Relaxed structures from a DFT study of F on P's site in InAl3P4 (P-43m)

They can include metastable forms and reference structures, such as a clean host or a free molecule. Learned potentials proposed many of the starting structures, and made any amorphous part.

A periodic cell (Al18FIn6P23, charge +2), relaxed in r2SCAN:
48
Lattice="-5.5794 -5.5794 5.5794 -5.5794 5.5794 5.5794 -5.5794 0 -11.1589" pbc="T T T"
P -7.043 -1.454 -9.677
P -7.057 1.425 -6.982
Al -8.039 -2.488 -5.951
In -11.163 -0.012 -5.566
In -5.605 -0.015 -5.51
Al -8.369 2.807 -5.546
P -12.497 -1.585 -4.115
P -7.091 -1.517 -4.08
P -9.694 1.442 -4.144
F -9.87 -4.262 -3.298
Al -8.408 0.006 -2.773
Al -2.844 0.005 -2.81
Al -11.11 2.781 -2.825
Al -11.089 -2.926 -2.666
P -15.231 -1.48 -1.496
P -4.138 -1.465 -1.46
P -12.557 1.401 -1.522
P -7.064 1.454 -1.458
P -7.075 -4.103 -1.432
P -9.701 -1.483 -1.439
P -9.754 4.116 -1.411
Al -8.375 -2.778 0.047
In -11.163 -0.029 0.035
In -5.603 -0.012 -0.02
Al -8.375 2.777 0.017
P -4.14 1.463 1.414
P -9.766 -4.085 1.48
P -7.025 -1.456 1.471
P -12.744 -1.339 1.498
P -9.703 1.432 1.458
P -7.06 4.135 1.462
Al -5.548 -2.822 2.73
Al -11.233 -2.731 2.812
Al -8.363 -0.005 2.802
Al -2.81 0.06 2.757
Al -11.149 2.741 2.8
Al -5.597 2.767 2.757
Al -14.087 0.083 2.923
P -7.048 -4.089 4.085
P -9.706 -1.453 4.121
P -4.148 -1.427 4.063
P -7.023 1.446 4.135
In -5.809 5.34 5.309
Al -8.374 -2.782 5.578
In -11.184 -0.026 5.561
Al -8.387 2.768 5.561
P -9.681 1.404 7.008
Al -8.315 -0.056 8.299

A periodic cell (Al18FIn6P23), relaxed in r2SCAN:
48
Lattice="-5.5794 -5.5794 5.5794 -5.5794 5.5794 5.5794 -5.5794 0 -11.1589" pbc="T T T"
P -7.171 1.442 -7.01
P -9.752 -1.6 -6.867
In -5.576 0.051 -5.645
Al -8.464 2.842 -5.584
Al -8.186 -2.89 -5.532
In -11.236 -5.121 -5.106
P -6.985 -1.431 -4.146
P -9.738 1.452 -4.13
Al -11.369 -3.007 -3.003
Al -8.404 -0.033 -2.832
Al -2.807 0.004 -2.763
Al -11.164 2.846 -2.841
Al -5.594 2.76 -2.806
P -9.75 -1.635 -1.655
P -9.666 4.257 -1.601
P -6.993 -4.096 -1.464
P -12.553 1.442 -1.513
P -7.077 1.437 -1.477
P -4.149 -1.437 -1.434
P -15.436 -1.229 -1.223
In -11.099 -0.096 -0.135
Al -8.38 2.852 -0.067
Al -8.398 -2.799 -0.047
In -5.62 0.028 0.04
F -14.082 1.331 1.311
P -9.701 -4.128 1.439
P -12.561 -1.495 1.383
P -9.716 1.453 1.364
P -7.082 -1.462 1.454
P -1.528 -1.411 1.496
P -7.067 4.137 1.469
P -4.206 1.48 1.563
Al -13.743 0.065 2.664
Al -5.661 -2.81 2.847
Al -8.402 0.02 2.772
Al -11.123 2.803 2.766
Al -2.91 -0.079 2.891
Al -5.624 2.891 2.921
P -9.765 -1.442 4.106
P -7.113 -4.118 4.182
P -7.083 1.458 4.158
Al -8.479 -2.78 5.593
In -11.173 0.002 5.606
In -5.656 -0.028 5.632
Al -8.401 2.814 5.614
P -7.189 -1.432 7.059
P -9.759 1.485 7.069
Al -8.471 0.024 8.44

A periodic cell (Al18FIn6P23, charge +1, atomic moments summing to 0.4 μB), relaxed in r2SCAN with forces of up to 0.15 eV/Å left:
48
Lattice="-5.5794 -5.5794 5.5794 -5.5794 5.5794 5.5794 -5.5794 0 -11.1589" pbc="T T T"
In -5.712 0.124 -11.018
P -7.144 1.423 -6.976
P -9.735 -1.585 -6.884
In -5.56 0.011 -5.608
Al -8.438 2.821 -5.55
Al -8.229 -2.897 -5.512
F -8.729 -4.258 -4.275
P -7.009 -1.451 -4.127
P -9.738 1.456 -4.113
Al -8.385 -0.006 -2.824
Al -2.81 0.002 -2.779
Al -11.154 2.827 -2.796
Al -5.59 2.777 -2.792
Al -11.445 -2.728 -2.722
P -9.715 -1.561 -1.569
P -9.667 4.253 -1.588
P -7.013 -4.09 -1.477
P -12.573 1.438 -1.48
P -7.067 1.451 -1.474
P -4.132 -1.435 -1.435
P -15.357 -1.343 -1.342
In -11.102 -0.043 -0.067
Al -8.375 2.854 -0.062
Al -8.38 -2.807 -0.013
In -5.615 0.018 0.016
P -9.71 -4.122 1.448
P -12.571 -1.471 1.401
P -9.701 1.478 1.393
P -7.067 -1.452 1.456
P -1.525 -1.449 1.525
P -4.185 1.451 1.535
P -7.061 4.145 1.457
Al -13.79 0.081 2.661
Al -5.632 -2.785 2.824
Al -8.391 0.021 2.774
Al -11.121 2.809 2.781
Al -2.892 -0.061 2.881
Al -5.626 2.843 2.85
P -9.744 -1.438 4.112
P -7.065 1.458 4.147
P -7.11 -4.082 4.151
Al -8.472 -2.787 5.605
In -11.178 0.005 5.583
In -5.618 -0.006 5.605
Al -8.398 2.799 5.595
P -7.164 -1.407 7.03
P -9.76 1.488 7.051
Al -8.451 0.051 8.404

A periodic cell (Al18FIn6P23, charge +2), relaxed in r2SCAN with forces of up to 0.18 eV/Å left:
48
Lattice="-5.5794 -5.5794 5.5794 -5.5794 5.5794 5.5794 -5.5794 0 -11.1589" pbc="T T T"
P -6.99 -1.382 -9.669
P -7.075 1.427 -6.965
Al -8.436 -2.826 -5.633
In -11.146 0.034 -5.59
In -5.613 -0.031 -5.503
Al -8.413 2.788 -5.523
F -9.552 -3.936 -4.809
P -7.119 -1.525 -4.116
P -9.723 1.457 -4.09
Al -5.58 -2.779 -2.789
Al -8.376 0.003 -2.79
Al -2.788 -0.005 -2.759
Al -11.163 2.793 -2.779
Al -5.561 2.765 -2.751
Al -11.488 -2.492 -2.492
P -12.618 1.461 -1.455
P -7.05 -4.097 -1.437
P -9.697 -1.473 -1.448
P -15.241 -1.431 -1.443
P -4.134 -1.443 -1.441
P -7.054 1.454 -1.446
P -9.738 4.099 -1.393
In -11.143 0.049 0.016
In -5.598 0.003 0.009
Al -8.408 -2.816 0.051
Al -8.348 2.773 0.054
P -12.573 -1.479 1.441
P -9.718 -4.153 1.492
P -7.068 -1.444 1.452
P -9.701 1.459 1.488
P -4.147 1.463 1.472
P -7.025 4.152 1.476
Al -5.598 -2.745 2.775
Al -8.365 0.007 2.815
Al -2.822 0.023 2.795
Al -5.589 2.805 2.805
Al -13.659 -0.299 3.1
P -7.042 -4.063 4.138
P -9.711 -1.442 4.137
P -4.144 -1.438 4.117
P -7.036 1.479 4.143
In -5.626 5.561 5.466
Al -8.419 -2.786 5.601
In -11.13 0.017 5.613
Al -8.351 2.834 5.584
P -7.074 -1.404 7.003
P -9.705 1.515 7.04
Al -8.389 0.057 8.358

A periodic cell (Al18FIn6P23, charge +2), relaxed in r2SCAN with forces of up to 0.29 eV/Å left:
48
Lattice="-5.5794 -5.5794 5.5794 -5.5794 5.5794 5.5794 -5.5794 0 -11.1589" pbc="T T T"
Al -8.377 -0.004 -8.358
P -6.982 1.42 -7.059
Al -8.362 2.728 -5.56
Al -8.508 -2.76 -5.519
In -5.596 -0.044 -5.539
F -9.781 -3.561 -4.459
P -7.08 -1.508 -4.104
P -9.713 1.421 -4.1
P -12.604 4.106 -4.07
Al -11.232 -2.673 -2.769
Al -13.948 0.014 -2.779
Al -8.354 -0.01 -2.775
Al -2.789 -0.044 -2.772
Al -5.538 2.721 -2.754
Al -11.181 2.725 -2.749
P -7.048 -4.146 -1.461
P -9.681 -1.505 -1.476
P -15.228 -1.48 -1.44
P -4.13 -1.487 -1.448
P -12.695 1.449 -1.366
P -7.031 1.431 -1.434
P -9.735 4.04 -1.39
Al -8.391 -2.842 0.027
In -11.15 -0.016 -0.015
In -5.584 -0.036 0.009
Al -8.346 2.727 0.061
P -12.553 -1.54 1.431
P -7.052 -1.488 1.447
P -9.698 -4.183 1.474
P -9.704 1.399 1.471
P -4.13 1.426 1.469
P -7.021 4.113 1.473
Al -5.584 -2.789 2.776
Al -8.361 -0.038 2.802
Al -11.148 2.755 2.775
Al -5.581 2.765 2.792
Al -13.633 -0.385 3.111
P -7.041 -4.104 4.138
P -9.698 -1.481 4.135
P -4.151 -1.45 4.119
P -7.043 1.45 4.12
In -5.725 5.416 5.429
Al -8.401 -2.805 5.608
In -11.13 -0.027 5.604
In -5.587 0.019 5.56
Al -8.371 2.77 5.575
P -7.049 -1.435 7.008
P -9.703 1.454 7.045

A periodic cell (Al18FIn6P23), relaxed in r2SCAN with forces of up to 0.36 eV/Å left:
48
Lattice="-5.5794 -5.5794 5.5794 -5.5794 5.5794 5.5794 -5.5794 0 -11.1589" pbc="T T T"
P -7.094 1.408 -6.96
Al -8.572 -3.025 -5.783
In -10.651 -5.122 -5.651
In -11.095 -0.051 -5.64
Al -8.405 2.826 -5.575
In -5.693 -0.119 -5.516
P -12.372 4.336 -4.288
P -7.216 -1.653 -4.17
P -12.453 -1.61 -4.161
P -9.706 1.446 -4.152
P -4.206 1.425 -4.134
F -9.876 -4.261 -2.959
Al -11.167 2.835 -2.885
Al -5.616 -2.809 -2.805
Al -8.398 -0.047 -2.834
Al -2.786 -0.003 -2.811
Al -11.13 -2.899 -2.58
P -12.582 1.429 -1.582
P -4.118 -1.471 -1.489
P -7.057 1.426 -1.498
P -7.038 -4.12 -1.407
P -9.709 -1.449 -1.413
P -9.757 4.064 -1.401
Al -8.403 -2.805 0.035
In -11.208 0.03 -0.001
In -5.559 0.003 -0.039
Al -8.357 2.754 0.004
P -7.034 -1.451 1.413
P -4.083 1.459 1.406
P -7.02 4.121 1.431
P -12.732 -1.343 1.491
P -9.713 1.444 1.459
Al -5.566 -2.801 2.704
Al -2.705 -0.007 2.685
Al -11.215 -2.755 2.771
Al -8.35 -0.001 2.778
Al -5.544 2.795 2.759
Al -14.048 0.027 2.992
P -4.086 -1.454 3.98
P -6.975 -4.155 4.055
P -9.678 -1.476 4.092
P -6.989 1.447 4.103
Al -8.302 -2.836 5.509
Al -8.239 2.878 5.549
In -11.097 -0.012 5.575
P -9.596 1.467 6.975
Al -8.268 -0.096 8.266
P -9.661 -1.44 9.644

A periodic cell (Al36FIn12P47, charge +2), relaxed in r2SCAN:
96
Lattice="5.5794 11.1589 5.5794 5.5794 5.5794 -11.1589 -5.5794 11.1589 -5.5794" pbc="T T T"
F 1.312 18.058 -14.449
Al 0.024 13.925 -13.943
Al 2.672 16.814 -13.822
P 1.421 15.279 -12.576
P 4.101 18.238 -12.625
In 0.013 11.164 -11.171
Al 2.814 13.944 -11.159
Al 2.799 8.378 -11.126
In 5.57 11.183 -11.132
In -0.011 16.732 -11.1
Al 2.815 19.55 -11.115
P 4.254 9.589 -9.677
P 1.519 12.572 -9.717
P -1.461 15.274 -9.68
P 4.13 15.293 -9.713
P 1.468 18.201 -9.694
P 4.153 20.881 -9.687
Al 2.768 5.593 -8.363
Al -0.005 8.38 -8.372
Al 2.855 11.099 -8.371
Al 0.072 13.939 -8.418
Al 5.587 13.964 -8.375
Al 2.804 16.742 -8.37
Al 0.01 19.54 -8.374
Al 5.6 19.533 -8.36
Al 2.798 22.318 -8.369
Al 5.667 8.241 -8.245
P -1.4 12.579 -7.101
P 4.138 12.613 -7.06
P 4.116 7.005 -7.003
P 1.455 9.708 -7.04
P 7.074 9.684 -7.036
P 1.468 15.281 -7.042
P 7.04 15.297 -7.034
P 4.134 18.202 -7.045
P 1.46 20.87 -7.039
P 7.061 20.86 -7.022
P 4.129 23.782 -7.042
Al -2.456 14.287 -5.976
Al 2.804 2.81 -5.6
Al -2.784 8.372 -5.552
Al 2.786 8.39 -5.579
In 0.019 11.157 -5.555
In 5.581 11.155 -5.599
Al 2.81 13.946 -5.592
Al 8.351 13.928 -5.598
In 0.018 16.767 -5.611
In 5.582 16.753 -5.581
Al 2.796 19.53 -5.6
P 1.411 7.09 -4.144
P 4.136 9.707 -4.135
P -1.568 9.828 -4.106
P 1.476 12.62 -4.133
P 7.043 12.605 -4.133
P -1.47 15.268 -4.134
P 4.131 15.289 -4.136
P 9.698 15.272 -4.091
P 1.465 18.194 -4.132
P 7.037 18.205 -4.118
P 4.131 20.864 -4.147
Al 2.791 22.328 -2.857
Al 2.779 5.644 -2.843
Al -0.055 8.429 -2.797
Al 2.802 11.158 -2.798
Al 0.022 13.934 -2.809
Al 5.58 13.947 -2.809
Al 2.796 16.735 -2.795
Al -0.012 19.512 -2.828
P 1.413 4.186 -1.517
P -1.455 7.037 -1.469
P 4.114 7.052 -1.474
P 1.445 9.717 -1.478
P 4.12 12.626 -1.474
P 1.447 15.287 -1.475
P 7.029 15.287 -1.468
P -1.455 18.191 -1.472
P 4.109 18.219 -1.461
P 1.502 20.853 -1.488
Al 2.781 8.385 -0.019
In -0.011 11.163 -0.023
In 5.572 11.166 -0.026
Al 2.785 13.952 -0.022
In 0.007 16.743 -0.01
In 5.574 16.756 -0.021
P 1.463 7.054 1.449
P 4.123 9.712 1.439
P 1.445 12.627 1.432
P 7.046 12.622 1.416
P 4.125 15.287 1.428
P 1.467 18.188 1.457
Al 2.761 11.156 2.748
Al 5.596 13.95 2.72
Al 2.772 5.594 2.772
Al 2.802 16.725 2.786
P 4.108 12.671 4.082
In 5.329 10.919 5.31

A periodic cell (Al36FIn12P47), relaxed in r2SCAN:
96
Lattice="5.5794 11.1589 5.5794 5.5794 5.5794 -11.1589 -5.5794 11.1589 -5.5794" pbc="T T T"
Al -0.02 13.993 -13.974
P 1.495 15.394 -12.74
P 4.084 23.76 -12.609
In 5.581 11.121 -11.153
Al 2.787 13.99 -11.23
In 0 16.739 -11.195
Al 2.744 19.513 -11.204
In 5.559 22.327 -11.148
In 5.55 6.023 -10.7
P 1.453 12.648 -9.754
P 4.042 9.708 -9.747
P 7.027 12.593 -9.696
P -1.455 15.268 -9.727
P 4.109 15.277 -9.72
P 1.446 18.183 -9.714
P 7.025 18.193 -9.679
P 4.072 20.855 -9.737
P 7.017 23.786 -9.695
Al 5.404 8.152 -8.588
Al 8.342 11.114 -8.37
Al 2.762 11.173 -8.397
Al 5.562 13.936 -8.379
Al 0.023 13.966 -8.395
Al 2.785 16.735 -8.373
Al -0.01 19.507 -8.369
Al 5.527 19.528 -8.386
Al 2.76 22.313 -8.379
Al 8.333 22.308 -8.366
Al 8.36 16.729 -8.337
P 6.963 9.526 -7.212
P 1.486 9.667 -7.056
P -1.387 12.574 -7.08
P 4.112 12.594 -7.05
P 4.099 23.797 -7.062
P 4.042 6.98 -7.037
P 1.456 15.293 -7.022
P 7.004 15.27 -7.037
P 4.085 18.204 -7.027
P 9.669 18.185 -6.994
P 1.433 20.855 -7.03
P 6.954 20.879 -7.047
In 5.59 11.062 -5.678
Al 2.775 8.325 -5.558
In 0.068 11.127 -5.608
Al 2.796 13.942 -5.582
Al 8.346 13.948 -5.577
In 5.553 16.738 -5.585
Al 2.76 19.534 -5.551
Al 8.29 19.534 -5.62
In 5.516 22.338 -5.567
Al -2.578 13.834 -5.513
In 0.032 16.784 -5.55
F -2.886 12.47 -4.252
P -1.372 9.646 -4.159
P 6.995 12.566 -4.169
P 1.472 6.959 -4.079
P 4.128 9.679 -4.142
P 1.478 12.6 -4.119
P -1.401 15.291 -4.096
P 4.102 15.286 -4.116
P 9.665 15.303 -4.132
P 7.006 18.18 -4.118
P 4.078 20.871 -4.087
P 1.432 18.254 -4.038
Al -2.575 11.202 -2.895
Al 0.03 8.316 -2.771
Al 2.801 11.13 -2.788
Al 5.541 13.902 -2.809
Al 0.056 13.955 -2.768
Al 2.781 16.75 -2.768
Al 8.289 16.669 -2.77
Al 5.559 19.523 -2.788
Al -0.011 2.755 -2.726
Al 2.798 5.488 -2.729
Al -0.013 19.62 -2.66
Al 2.727 22.295 -2.718
P -1.458 7.008 -1.462
P 4.113 7.015 -1.445
P 1.469 9.678 -1.444
P -1.412 12.632 -1.444
P 4.1 12.596 -1.44
P 6.952 15.239 -1.436
P 1.472 15.291 -1.418
P 4.091 18.222 -1.436
P 1.501 3.988 -1.324
P 1.331 21.062 -1.226
Al 2.8 8.352 0.028
In 0.022 11.141 0.015
In 5.573 11.156 0.022
Al 2.792 13.94 0.036
Al 8.336 13.93 0.001
In 5.533 16.737 0.02
Al 2.733 19.576 0
P 4.119 9.704 1.485
P 7.024 12.61 1.489
P 4.124 15.266 1.504

A periodic cell (Al36FIn12P47, charge +1, atomic moments summing to 0.4 μB), relaxed in r2SCAN:
96
Lattice="5.5794 11.1589 5.5794 5.5794 5.5794 -11.1589 -5.5794 11.1589 -5.5794" pbc="T T T"
Al 0.009 13.965 -13.962
P 1.493 15.394 -12.742
P 4.103 23.76 -12.623
Al 2.792 13.996 -11.229
In 0.022 16.726 -11.173
Al 2.771 19.509 -11.174
In 5.574 22.323 -11.16
In 5.488 5.675 -11.065
P 4.054 9.744 -9.766
P 1.452 12.655 -9.759
P -1.453 15.273 -9.721
P 4.113 15.284 -9.725
P 1.454 18.186 -9.707
P 7.026 18.194 -9.704
P 4.099 20.86 -9.732
P 7.034 23.776 -9.702
Al 2.754 11.196 -8.394
Al 5.569 13.948 -8.387
Al 0.017 13.961 -8.392
Al 2.788 16.73 -8.372
Al 8.356 16.723 -8.377
Al -0.004 19.513 -8.369
Al 5.55 19.525 -8.389
Al 2.78 22.311 -8.381
Al 8.358 22.303 -8.374
Al 5.311 8.447 -8.3
P 7.005 9.617 -7.123
P 1.488 9.677 -7.059
P -1.401 12.577 -7.066
P 4.115 12.611 -7.058
P 6.987 20.874 -7.052
P 4.115 23.793 -7.062
P 4.052 6.977 -7.007
P 1.454 15.284 -7.031
P 7.02 15.278 -7.046
P 4.103 18.199 -7.043
P 9.667 18.221 -7.044
P 1.45 20.855 -7.04
In 0.069 11.136 -5.608
In 5.568 11.125 -5.622
Al 2.797 13.947 -5.585
Al 8.348 13.936 -5.6
In 5.562 16.738 -5.595
In 0.013 16.754 -5.572
Al 2.776 19.526 -5.574
Al 8.303 19.532 -5.607
In 5.546 22.334 -5.584
Al 2.763 8.343 -5.542
Al -2.622 13.828 -5.512
F -3.1 12.477 -4.257
P -1.39 9.672 -4.168
P 7.02 12.588 -4.152
P 1.464 6.975 -4.08
P 4.126 9.686 -4.133
P 1.477 12.608 -4.124
P -1.422 15.271 -4.101
P 4.118 15.283 -4.129
P 9.666 15.271 -4.107
P 1.447 18.215 -4.088
P 7.014 18.188 -4.132
P 4.11 20.861 -4.119
Al -2.618 11.216 -2.91
Al 0.018 2.779 -2.767
Al 0.021 8.339 -2.779
Al 2.801 11.144 -2.788
Al 5.561 13.924 -2.807
Al 0.056 13.96 -2.773
Al 2.795 16.742 -2.786
Al 8.303 16.705 -2.792
Al 5.57 19.527 -2.793
Al 2.776 22.305 -2.779
Al 2.799 5.504 -2.737
Al -0.011 19.558 -2.747
P -1.458 7.021 -1.47
P 4.115 7.019 -1.455
P 1.463 9.692 -1.456
P -1.433 12.641 -1.47
P 4.117 12.607 -1.452
P 6.995 15.257 -1.451
P 4.115 18.207 -1.454
P 1.481 15.294 -1.433
P 1.419 20.942 -1.366
P 1.498 4 -1.338
In 0.024 5.575 -0.017
Al 2.8 8.364 0.004
In 0.006 11.149 -0.007
In 5.586 11.159 0
Al 2.802 13.942 0.018
Al 8.358 13.938 -0.008
In 5.563 16.738 0.006
Al 2.776 19.532 0
P 1.457 7.032 1.453
P 4.129 9.705 1.458
P 7.04 12.611 1.467
P 4.139 15.273 1.478
Al 2.778 5.562 2.769

A periodic cell (Al36FIn12P47, charge +2), relaxed in r2SCAN with forces of up to 0.11 eV/Å left:
96
Lattice="5.5794 11.1589 5.5794 5.5794 5.5794 -11.1589 -5.5794 11.1589 -5.5794" pbc="T T T"
P 4.115 12.617 -12.611
P 1.424 15.252 -12.561
P 4.107 18.209 -12.616
Al 2.805 13.915 -11.109
In 5.604 16.733 -11.125
In 0.01 16.757 -11.101
Al 2.764 19.503 -11.115
P 4.09 9.762 -9.739
P 1.428 12.615 -9.691
P 7.044 12.631 -9.687
P -1.458 15.283 -9.701
P 4.126 15.286 -9.687
P 1.456 18.193 -9.655
P 4.117 20.857 -9.713
P 7.036 23.755 -9.697
Al -0.019 8.381 -8.363
Al -0.003 13.965 -8.359
Al 5.593 13.962 -8.351
Al 8.369 16.742 -8.367
Al 5.567 19.528 -8.367
Al 2.792 22.309 -8.369
Al 5.591 25.077 -8.373
Al 2.757 11.193 -8.347
Al 2.79 16.724 -8.336
Al 5.254 8.679 -8.074
P -1.457 12.608 -7.052
P 4.091 7.01 -6.989
P 1.452 9.703 -7.028
P 7.047 9.695 -7.031
P 4.125 12.628 -7.035
P 1.443 15.28 -7.011
P 7.046 15.302 -7.018
P 4.118 18.198 -7.033
P 1.456 20.873 -7.024
P 7.025 20.863 -7.036
P 4.117 23.78 -7.044
Al -2.849 13.897 -5.653
Al 2.791 2.799 -5.588
In 0.025 11.198 -5.588
Al 2.796 13.957 -5.568
Al 8.396 13.972 -5.585
In -0.045 16.707 -5.56
In 5.57 16.748 -5.574
Al 2.77 19.513 -5.579
Al 8.327 19.532 -5.567
In 5.568 22.319 -5.587
Al 2.761 8.39 -5.532
In 5.581 11.203 -5.549
F -3.961 12.783 -4.837
P -1.401 9.668 -4.158
P 1.457 7.016 -4.114
P 4.136 9.71 -4.113
P 1.47 12.619 -4.112
P 7.07 12.642 -4.117
P -1.534 15.204 -4.137
P 4.126 15.29 -4.121
P 9.763 15.338 -4.099
P 1.432 18.178 -4.12
P 7.022 18.206 -4.11
P 4.116 20.854 -4.142
Al 0.009 2.821 -2.828
Al 2.803 5.579 -2.781
Al 0.035 8.337 -2.764
Al 5.576 8.378 -2.756
Al 2.798 11.16 -2.777
Al 0.001 13.947 -2.814
Al 5.579 13.956 -2.793
Al 2.777 16.73 -2.793
Al 8.342 16.748 -2.797
Al -0.003 19.524 -2.792
Al 2.809 22.324 -2.822
Al -2.485 10.831 -2.491
P 1.44 4.137 -1.469
P 4.125 12.624 -1.461
P 1.436 15.278 -1.465
P 7.036 15.289 -1.462
P -1.46 18.194 -1.463
P 4.108 18.197 -1.464
P 1.504 20.864 -1.456
P 4.114 7.039 -1.44
P 1.461 9.706 -1.445
In 0.031 5.619 -0.006
Al 2.802 8.382 0.018
In 5.581 11.176 0
Al 2.784 13.952 -0.016
In -0.008 16.734 -0.008
In 5.575 16.746 -0.014
Al 2.784 19.491 0.014
P 4.116 15.29 1.434
P 4.137 9.721 1.467
P 1.465 12.634 1.466
P 7.045 12.627 1.451
Al 2.791 5.58 2.767
Al 2.794 16.722 2.794
P 4.121 12.684 4.116
In 5.524 11.117 5.43

A periodic cell (Al18FIn6P23, charge +2), relaxed in r2SCAN with forces of up to 0.31 eV/Å left:
48
Lattice="-5.5794 -5.5794 5.5794 -5.5794 5.5794 5.5794 -5.5794 0 -11.1589" pbc="T T T"
P -7.047 -1.472 -9.659
P -7.054 1.397 -6.983
Al -8.063 -2.51 -5.908
In -5.544 -0.025 -5.527
Al -8.369 2.789 -5.547
P -7.061 -1.495 -4.094
P -9.701 1.44 -4.135
F -9.7 -4.57 -3.629
Al -8.389 0.008 -2.791
Al -2.811 -0.011 -2.782
Al -11.118 2.774 -2.799
Al -5.626 2.811 -2.769
Al -11.317 -2.699 -2.6
P -7.088 -4.134 -1.479
P -15.243 -1.464 -1.459
P -9.689 -1.495 -1.465
P -4.138 -1.47 -1.456
P -12.573 1.398 -1.501
P -7.051 1.437 -1.454
P -9.719 4.095 -1.426
Al -8.368 -2.819 0.023
In -11.148 -0.03 0.034
In -5.599 -0.024 -0.007
Al -8.359 2.77 0.016
P -4.149 1.46 1.438
P -9.726 -4.107 1.491
P -7.043 -1.472 1.459
P -12.679 -1.412 1.472
P -9.696 1.433 1.456
P -7.047 4.132 1.464
Al -5.577 -2.816 2.748
Al -14.059 0.016 2.818
Al -8.367 -0.016 2.795
Al -2.819 0.036 2.758
Al -11.151 2.738 2.799
Al -5.601 2.783 2.78
P -7.027 -4.103 4.137
P -9.711 -1.46 4.117
P -4.157 -1.438 4.084
P -7.034 1.447 4.129
In -5.722 5.408 5.449
In -11.196 -0.023 5.544
Al -8.406 -2.794 5.575
In -5.581 0.011 5.582
Al -8.386 2.773 5.563
P -7.018 -1.489 7.013
P -9.719 1.432 7.002
Al -8.385 -0.004 8.324

A periodic cell (Al18FIn6P23, charge +1, atomic moments summing to 0.4 μB), relaxed in r2SCAN with forces of up to 0.13 eV/Å left:
48
Lattice="-5.5794 -5.5794 5.5794 -5.5794 5.5794 5.5794 -5.5794 0 -11.1589" pbc="T T T"
P -6.931 -1.341 -9.781
P -7.055 1.438 -6.978
Al -8.292 -2.729 -5.86
Al -8.378 2.834 -5.573
In -5.638 -0.052 -5.519
P -12.464 -1.579 -4.154
P -9.696 1.463 -4.16
P -7.148 -1.559 -4.13
F -9.848 -4.254 -3.137
Al -11.134 2.828 -2.862
Al -8.405 0 -2.811
Al -2.818 0.011 -2.827
Al -11.094 -2.898 -2.65
P -12.566 1.423 -1.575
P -4.133 -1.451 -1.49
P -7.063 1.458 -1.484
P -7.049 -4.09 -1.431
P -9.704 -1.45 -1.436
P -9.747 4.107 -1.415
Al -8.386 -2.776 0.029
In -11.188 0.015 0.008
In -5.577 0.02 -0.041
Al -8.361 2.787 0.006
P -7.025 -1.433 1.424
P -9.7 1.446 1.445
P -4.106 1.483 1.399
P -7.03 4.15 1.435
P -9.776 -4.096 1.454
P -12.737 -1.323 1.486
Al -5.559 -2.789 2.7
Al -2.749 0.052 2.716
Al -5.573 2.795 2.75
Al -11.226 -2.725 2.787
Al -8.35 0.01 2.785
Al -11.165 2.767 2.769
Al -14.07 0.083 2.946
P -7.025 -4.098 4.043
P -4.12 -1.414 4.002
P -9.689 -1.447 4.096
P -7.003 1.464 4.111
Al -8.332 -2.787 5.533
In -5.547 -0.01 5.545
Al -8.316 2.842 5.536
In -11.133 0.006 5.56
P -9.632 1.458 6.984
Al -8.291 -0.066 8.265
P -9.652 -1.454 9.632
In -11.029 0.118 11.024

A periodic cell (Al18FIn6P23, charge +2), relaxed in HSE06 with forces of up to 0.11 eV/Å left:
48
Lattice="-5.5794 -5.5794 5.5794 -5.5794 5.5794 5.5794 -5.5794 0 -11.1589" pbc="T T T"
P -7.051 -1.462 -9.662
P -7.053 1.42 -6.979
Al -8.033 -2.478 -5.959
In -11.17 -0.01 -5.563
In -5.6 -0.012 -5.501
Al -8.361 2.805 -5.542
P -12.493 -1.593 -4.114
P -7.09 -1.514 -4.079
P -9.694 1.44 -4.147
F -9.869 -4.265 -3.296
Al -8.407 0.009 -2.773
Al -2.839 0.005 -2.809
Al -11.109 2.775 -2.824
Al -5.661 2.85 -2.769
Al -11.086 -2.926 -2.658
P -15.216 -1.481 -1.497
P -4.137 -1.466 -1.464
P -12.558 1.396 -1.521
P -7.061 1.452 -1.456
P -7.071 -4.094 -1.433
P -9.694 -1.482 -1.434
P -9.76 4.117 -1.409
In -11.16 -0.029 0.037
In -5.6 -0.012 -0.021
Al -8.374 2.779 0.014
Al -8.372 -2.78 0.055
P -4.148 1.467 1.418
P -9.763 -4.082 1.491
P -7.021 -1.454 1.473
P -12.745 -1.332 1.497
P -9.697 1.432 1.455
P -7.06 4.131 1.464
Al -5.544 -2.825 2.722
Al -8.367 -0.01 2.803
Al -2.814 0.065 2.757
Al -11.145 2.742 2.794
Al -5.598 2.773 2.764
Al -14.086 0.083 2.931
P -7.053 -4.075 4.083
P -9.714 -1.455 4.122
P -4.157 -1.421 4.063
P -7.025 1.444 4.129
In -5.841 5.309 5.283
Al -8.381 -2.779 5.582
In -11.19 -0.027 5.561
Al -8.381 2.771 5.556
P -9.678 1.403 6.995
Al -8.311 -0.055 8.287

A periodic cell (Al18FIn6P23, charge +1, net moment 1 μB), relaxed in HSE06 with forces of up to 0.11 eV/Å left:
48
Lattice="-5.5794 -5.5794 5.5794 -5.5794 5.5794 5.5794 -5.5794 0 -11.1589" pbc="T T T"
P -7.152 1.421 -6.977
P -9.734 -1.582 -6.885
In -5.564 0.011 -5.61
Al -8.443 2.825 -5.551
Al -8.229 -2.893 -5.511
F -8.726 -4.252 -4.272
P -7.005 -1.451 -4.121
P -9.742 1.459 -4.115
Al -8.385 0 -2.825
Al -2.807 0 -2.781
Al -11.149 2.834 -2.794
Al -5.589 2.78 -2.792
Al -11.45 -2.724 -2.714
P -9.709 -1.56 -1.575
P -9.666 4.257 -1.581
P -7.019 -4.083 -1.475
P -12.567 1.443 -1.478
P -7.059 1.449 -1.471
P -4.134 -1.429 -1.431
P -15.364 -1.345 -1.346
In -11.098 -0.048 -0.072
Al -8.375 2.85 -0.065
Al -8.389 -2.806 -0.008
In -5.612 0.019 0.025
In -0.142 0.107 0.123
P -12.572 -1.468 1.402
P -9.702 1.475 1.389
P -9.715 -4.129 1.452
P -7.071 -1.453 1.458
P -1.523 -1.452 1.519
P -4.179 1.455 1.536
P -7.058 4.141 1.453
Al -13.794 0.085 2.662
Al -5.626 -2.783 2.821
Al -8.395 0.021 2.776
Al -11.115 2.807 2.784
Al -5.627 2.839 2.849
Al -2.892 -0.064 2.874
P -7.106 -4.083 4.146
P -9.741 -1.442 4.117
P -7.066 1.456 4.148
Al -8.465 -2.79 5.605
In -11.18 0.007 5.58
In -5.615 -0.007 5.603
Al -8.401 2.797 5.595
P -7.162 -1.403 7.032
P -9.759 1.483 7.05
Al -8.45 0.052 8.411
